Calculated properties

[rVV10] Ti2Sn3Se10 in P-1, Ge substituting for Sn (site 2 of 2), 1 in 6: density of electronic states g(E) within roughly 0.4 eV on either side of the Fermi level = 0.447 states/eV per atom
[DFT-HSE06] Sr2MgIr3Sb4 in C222: density of electronic states g(E) within roughly 0.4 eV on either side of the Fermi level = 0.384 states/eV per atom